First-principles data

Q: What does HSE06 give for an O_i-Si_Hf pair in ferroelectric orthorhombic HfO2 (charge +1, spin 1/2, about C1 symmetry, nucleus: Hf with 8 O at 2.03 to 2.87 Å, 2.87 Å from the atom with the most spin) (remark: the electron may be partly the host's own; the isotropic part lacks core polarization)?
A: The isotropic component of the ¹⁷⁷Hf hyperfine tensor is -0.54 MHz and the dipolar ¹⁷⁷Hf hyperfine coupling constant T (A∥ = a_iso + 2T) is 1.04 MHz.